Relaxed structures from a DFT study of the gas-phase ligand exchange TiF4 + TiCl4 → TiClF3 + TiCl3F

They can include metastable forms and fragments. Learned potentials proposed many of the starting structures.

An intermediate (4 Cl, 4 F and 2 Ti atoms, singlet), relaxed in ωB97X-D3(BJ):
10
pbc="F F F"
Ti 1.699 -0.595 -0.121
F 2.167 -0.425 1.544
F -0.288 -0.702 0.654
F 1.41 -2.225 -0.65
F 3.209 -0.26 -0.915
Ti -1.597 0.516 0.145
Cl -2.542 0.362 -1.789
Cl -3.12 -0.353 1.408
Cl -1.557 2.539 0.896
Cl 0.618 1.143 -1.174
